Calculated properties

Q: What does r2SCAN on r2SCAN+rVV10 geometries give for a surface Si atom (bonded to 3 N, and to N of the adsorbate; 0.4 Å above the adsorbate-free surface's top heavy atom; Si-N 1.67 to 1.77 Å, Si-adsorbate N 1.81 Å) beside reacted Hf(NMe2)4 (split into C6H17HfN3 (on N and Si), H (on N) and C2H6N (on Si)) on clean (10-10) surface of β-Si3N4 (coverage = 0.76/nm2) (remark: other products may be lower)?
A: The Bader charge on Si in the ground state is 3.05 e and the final-state Bader charge of Si, including the core-hole charge is 2.94 e.

Task: estimate the r2SCAN on r2SCAN+rVV10 geometries result for a surface Si atom (bonded to 3 O, and to O of the adsorbate; 1.9 Å below the adsorbate-free surface's top heavy atom) beside reacted CF3COOH (inserted into a surface Si-N bond) on amorphous Si2N2O slab with 1.7 NH2/nm², 3.4 OH/nm² and 3.4 NH/nm² on its surface (coverage = 0.85/nm2) (remark: one small patch, and a learned potential made the glass; the surface is metastable, as it has a lower form; other products may be lower).
Answer: Bader charge on Si in the ground state 3.21 e and final-state Bader charge of Si, including the core-hole charge 3.44 e

Q: What does r2SCAN on r2SCAN+rVV10 geometries give for a Si atom (bonded to 3 H and Si; 1.5 Å above the adsorbate-free surface's top heavy atom) of intact adsorbed Si2H6 on fluorinated monoclinic HfO2(-111) with a surface F density of 18.3 × 10¹⁴ cm⁻² (coverage = 0.76/nm2) (remark: the surface is metastable, as it has a lower form)?
A: The Bader charge on Si in the ground state is 1.67 e, the final-state Bader charge of Si, including the core-hole charge is 0.91 e and the adsorbate Bader electron gain in the core-hole state (overstates charge transfer) is 0.10.

Task: estimate the r²SCAN result for silicon-site rhenium (Re_Si) in 4H-carborundum (4H polytype, charge -1, on the Si site with 4 C at 1.89 to 1.90 Å, atom: Si with 4 C at 1.83 to 1.89 Å, 3.1 Å from the defect).
Answer: ground-state Bader charge of Si 2.74 e and Δq_Bader(Si) relative to the pristine bulk 0.00 e